Calculated properties

r2SCAN run on NiGa7Si8O28 (P1) finished: site magnetic moment (max.) = 1.96 Bohr magnetons, μ0M = 0.00 T, FM stabilisation energy against the most favourable competing order = -3 meV per magnetic atom